Simulation summary

Calculations on an O atom (bonded to 3 Mo of the surface; one of 2 alike) of reacted SO2 (split into 2 × O (on Mo) and S (on Mo)) on pristine Mo(110) (coverage 0.89 per nm²) with r2SCAN+rVV10 (remark: other products may be lower) yield a shortest bond length O-Mo (to the surface) of 1.99 Å, a longest bond length O-Mo (to the surface) of 2.06 Å and a height above the adsorbate-free surface's top heavy atom of 1.2 Å.